DFT results

Within PBE, Ni2Pt3CoFe2 [Pmm2, no. 25] (strained +2.25% in shear between [001] and [010]) is found to have a net moment of 1.30 μB/atom.